PBE0-D3(BJ)//ωB97X-D3(BJ) run on the gas-phase abstraction SiCl(CH3)3 + CH3 → SiCl(CH2)(CH3)2 + CH4 (remark: the same calculation in ωB97M-V missed its lab check on activation energies) finished: activation enthalpy at 298 K (from separated reactants, doublet path) = 36.1 kJ/mol
PW6B95-D3(BJ)//ωB97X-D3(BJ) run on gas-phase ligand exchange MoH2(EtCp)2 + Zn(C2H5)2 → MoH(C2H5)(EtCp)2 + ZnH(C2H5) (remark: not checked against measurements) finished: activation enthalpy at 298 K (from separated reactants, singlet path) = 173.8 kJ/mol